Calculated properties

In_Hf near the a-HfO₂/a-InGa₃Zn₂O₈ interface, 1.5 Å into the amorphous HfO2 from interface 1, at a site bonded to 5 O by DFT (r2SCAN) (remark: one site in one model; shallow levels aren't counted) => stable charge state q for any E_F in the a-InGa₃Zn₂O₈ gap -1 e